First-principles data

crystal; space group; method; result
AgPdAuF6; P4_2nm, No. 102; r²SCAN; "E above hull 100 meV per atom; atomisation energy per atom 2.97 eV atom⁻¹; crystal density 6.44 g/cm^3; formation energy with SOC -1.227 eV atom⁻¹"
Sn4AsTe2Se; P2/m, No. 10; r2SCAN+rVV10; cell volume per atom 28.0 Å³ per atom